First-principles data

WRh (P4/mmm), (101) surface, 11.2 Å film
functional: PET-OMAD-S (machine-learned potential)
surface energy per unit area: 2.61 J/m²